First-principles data

* ZrV₃C₄ in Pm-3m: optB88-vdW calculated band gap Eg 0.00 eV
* Sr₂LaNbO₆ in R-3: HSE06 hybrid DFT calculated minimum direct band gap 5.047 eV